Task: estimate the DFT-LDA result for AlC3TaZr (C2/m).
Answer: near-Fermi-level density of states (DOS, window half-width ≈ 0.4 eV) 0.225 states/eV per atom

Q: What does GGA-PBEsol give for GeSi7Ti8 (Fmmm)?
A: The near-Fermi-level density of states (DOS, window half-width ≈ 0.4 eV) is 0.600 states/eV per atom.

Task: estimate the DFT-LDA result for SnTe4V (P2/m).
Answer: near-Fermi-level density of states (DOS, window half-width ≈ 0.4 eV) 0.689 states/eV per atom and highest spin magnetic moment among all atomic sites 0.688 Bohr magnetons

Task: estimate the GGA-PBE result for FeMnNi2P2 (Pmn2_1).
Answer: near-Fermi-level density of states (DOS, window half-width ≈ 0.4 eV) 0.699 states/eV per atom, spin polarization P close to the Fermi level -49.45 % and highest spin magnetic moment among all atomic sites 2.113 Bohr magnetons

Task: estimate the DFT-LDA result for SnPbSi (Pm).
Answer: near-Fermi-level density of states (DOS, window half-width ≈ 0.4 eV) 0.202 states/eV per atom

Q: What does DFT-LDA give for N2NbTa (C2)?
A: The near-Fermi-level density of states (DOS, window half-width ≈ 0.4 eV) is 0.097 states/eV per atom.

Q: What does GFN1-xTB (tight binding) give for C2GeSi3 (Cm) (at 9 GPa)?
A: The near-Fermi-level density of states (DOS, window half-width ≈ 0.4 eV) is 0.194 states/eV per atom.

Task: estimate the GGA-PBEsol result for In2NiPd (C2/m).
Answer: near-Fermi-level density of states (DOS, window half-width ≈ 0.4 eV) 0.447 states/eV per atom

Q: What does r2SCAN+D3(BJ)-ATM give for BiClI2Sb2 (Pmc2_1)?
A: The near-Fermi-level density of states (DOS, window half-width ≈ 0.4 eV) is 0.169 states/eV per atom.

Task: estimate the SCAN result for Si11Sn (C222).
Answer: near-Fermi-level density of states (DOS, window half-width ≈ 0.4 eV) 0.343 states/eV per atom

Q: What does rev-vdW-DF2 give for GaB5N4As2 (P3m1) (at 4 GPa) (remark: doubtful)?
A: The near-Fermi-level density of states (DOS, window half-width ≈ 0.4 eV) is 0.107 states/eV per atom.

Q: What does optB88-vdW give for Al12NbTa2W (Pmmm) (at 20 GPa) (remark: doubtful)?
A: The near-Fermi-level density of states (DOS, window half-width ≈ 0.4 eV) is 0.199 states/eV per atom.